Calculated properties

Mg2CuInSe4 [I-4], at 6 GPa by HSE06 → effective mass of electrons 0.18 m0